Calculated properties

| formula | space group | case | functional | remark | result |
|---|---|---|---|---|---|
| CoSiN$_2$ | P6$_3$/mmc | - | MACE-MPA-0 (machine-learned potential) | - | lowest optical phonon at the zone centre (negative if imaginary) 79.03 cm⁻¹ |
| Cs$_2$H$_2$SeS | Pm | - | DFT-LDA | - | volume 28.4 Å³/atom |
| Ta2Pd | Fmmm | - | DFT (PBEsol) | without LO-TO splitting | highest zone-center phonon 176 cm-1 |
| Cd$_4$MgS$_4$Te | I-4m2 | - | r2SCAN meta-GGA | - | volume 26.6 Å³/atom |
| ZrCoNiSi2 | I-4m2 | +1% uniaxial strain along [001] | OFR2 | - | density of states within about 0.2 eV of the Fermi level 0.522 states/eV per atom; spin polarisation near the Fermi level 12.91 %; largest spin moment on one atom 0.621 μB; energy relative to the unstrained cell 0.875 meV/atom; uniaxial stress, positive in tension 2.170 GPa |
| LaLuNb2O8 | Cm | - | HSE06 hybrid DFT | - | theoretical band gap 4.33 eV |
| BaSrGe$_2$O$_6$ | Fm-3m | - | MACE-MPA-0 (machine-learned potential) | - | bulk modulus 162 GPa |
| GaAl$_2$As$_2$P | Cm | - | ωB97X | - | theoretical smallest direct gap 6.804 eV |
| ordered Ba$_{0.5}$Sr$_{0.5}$Bi$_5$ | C2/m | - | vdW-DF3-opt2 | - | theoretical band gap 0.00 eV |
| YB$_2$C$_2$ | P4/mbm | - | r2SCAN meta-GGA | - | formation energy -0.59 eV/atom |
| ordered In$_{0.4}$Al$_{0.6}$P | R3m | - | r2SCAN meta-GGA | - | formation energy -0.57 eV/atom |
| Ga$_3$Al$_2$AsP$_4$ | Imm2 | - | HSE06 hybrid DFT | - | theoretical band gap 2.16 eV |